Formula; Space group; Case; Theory; Remark; Result
bixbyite In2O3; No. 206; Zn_In-Si_In pair, charge +1, spin 1/2, on the In site with 6 O at a mean 2.19 Å and the In site with 6 O at a mean 2.19 Å, about C1 symmetry, nucleus: O with 3 In at 2.12 to 2.20 Å and 1 O at 2.23 Å, with the most spin; hybrid DFT (HSE06); a lower, rearranged state exists; integrated p spin density inside the atomic PAW sphere 0.484 electrons
CdSe; P63mc; S on Se's site at the I2 stacking fault on (0001), charge 0; r²SCAN (VASP); -; relaxation volume far from the fault -7.6 Å3